Computed values

HSE06 hybrid DFT predicts that migration of the F_O–v_O pair in β-Ga₂O₃ [C2/m, no. 12] (path: the lowest for long-range travel along one line, charge +3) (remark: the pair may not be bound; a rival form or path lies close; not checked against measurements) has a volume of migration, defined as +∂E_m/∂p of -2.9 Å³, a rate of change of the diffusion barrier with equibiaxial tensile strain in the (001) plane of 88 meV/% and a dE_m/dε (uniaxial stress ∥ [100], tensile ε > 0) of 118 meV/%.
rev-vdW-DF2 predicts that the reaction SiF* + H* → HF* + Si* on W(110) (remark: this method missed its lab check; a lower path, on which other bonds change too, may exist) has an E_TS − E_IS, with the reactants adsorbed separately as the initial state of 2.57 eV.
r2SCAN-D4//ωB97X-D3(BJ) predicts that the gas-phase dissociative electron attachment e⁻ + HfEtCl3 → HfCl3⁻ + C2H5 (remark: not checked against measurements) has a thermochemical threshold E_th(0 K) of 1.87 eV.
LC-ωPBE-D3(BJ)/SMD//B3LYP-D4 predicts that the aqueous cleavage of the Si-Si bond of SiH3-SiH3 (a cluster model of silicon) by HF2⁻ with NH4⁺ (3 further explicit waters, etchant at 1 mol/L, its parts already together, associative path) (remark: this method missed its lab check) has an effective activation Gibbs energy at 25 °C (maximum rise above the lowest preceding minimum, reactants included) of 114.7 kJ/mol and a log10 k (Eyring, per bond, k in s⁻¹, 25 °C, 1 M preassociated etchant) of -7.3.
DD-RSH-CAM gives Sc_Ge in GeSi₃ [P-4m2, no. 115] (an ordered alloy) a shortest Sc–Si bond length, q = +1 of 2.54 Å, a Sc dopant offset from the lattice site at q = +1 of 1.66 Å, a shortest Sc–Si bond length, q = 0 of 2.60 Å, a Sc dopant offset from the lattice site at q = 0 of 0.35 Å, a shortest Sc–Si bond length, q = -1 of 2.58 Å and a Sc dopant offset from the lattice site at q = -1 of 0.08 Å.
HSE06 hybrid DFT predicts that As on Si's site next to interstitial N in diamond cubic Si [Fd-3m] (charge +1, spin 1/2, about C1 symmetry, nucleus: Si with 1 N at 1.74 Å, 2 Si at 2.33 to 2.46 Å and 1 As at 2.40 Å, 2.98 Å from the atom with the most spin) (remark: this charge is never the stable one; the isotropic part lacks core polarization) has an isotropic hyperfine interaction with the ²⁹Si nucleus of -78.1 MHz and an axial spin-dipolar term b of the ²⁹Si A-tensor (A∥ = a_iso + 2b) of -1.18 MHz.
LAK on r2SCAN geometries gives an O atom (bonded to 1 In, 1 Ga and 1 Zn; 1.53 Å from the defect) at an O vacancy (charge +2; the missing O was bonded to 1 In and 3 Zn; nearest metals Zn at 2.2 Å, In at 2.4 Å, Zn at 2.8 Å, Ga at 3.0 Å and Zn at 3.0 Å) in amorphous In-Ga-Zn oxide (In:Ga:Zn = 1:3:6) (remark: such values missed their lab check; a learned potential made the glass) an electric quadrupole coupling constant C_Q of the O-17 nucleus of 4.26 MHz.
r2SCAN meta-GGA gives a-InGaZnO₄ with interstitial O (charge 0, as a peroxide ion, with O bonded to Ga at 1.95 Å, In at 2.29 Å, and O bonded to Ga at 1.90 Å, Zn at 1.97 Å) (remark: a learned potential made the glass) a d(O–O) of 1.473 Å, a highest harmonic vibrational frequency of the defect atoms (host fixed) of 864 cm⁻¹ and an average Bader charge of those O atoms of -0.71 e.
r2SCAN+rVV10 predicts that (cyclopentadienyl)trimethoxohafnium adsorbed on a-SiO₂ slab with 4.1 surface OH per nm² (1.45 nm² cell) (remark: one patch of a glass that a learned potential made; the slab has a lower form) has a d_min(O_molecule–H_surface) of 1.59 Å, a largest Hf-O bond stretch on adsorption of 3 % and a Bader charge of the adsorbate of 0.10 e.
HSE06 hybrid DFT gives wurtzite Zn0.67Mg0.33O with Na on 4.17% of the cation sites and compensating vacancies on 2.08% of the O sites (stress-free, one quasi-random Zn30Mg16Na2O47 cell) (remark: not checked against measurements) a k_t² of 13.3 %.
detailed balance with unit sticking on r2SCAN+rVV10//rev-vdW-DF2 gives Si₂Cl₆ bound to the Si-terminated (210) face of HfSi (unit cell with b < c < a) (remark: the same calculation in rev-vdW-DF2 missed its lab check on binding energies; a pose with a barely broken bond is lower; some starts fell apart, so it may be short-lived) a log10 of the desorption rate constant in s⁻¹ at 200 °C of 2.5, a log10 of the desorption rate constant in s⁻¹ at 300 °C of 5.0 and a log10 of the desorption rate constant in s⁻¹ at 400 °C of 6.8.
ωB97M-V//PBE0-D3(BJ) predicts that the gas-phase reaction Ir(cod)Cp → Ir(cyclo[CH2CH2CHCHCH2CHCHCH])Cp + H (cod: 1,5-cyclooctadiene) (remark: not checked against measurements) has a Δ_rH(298 K) of 384.1 kJ/mol.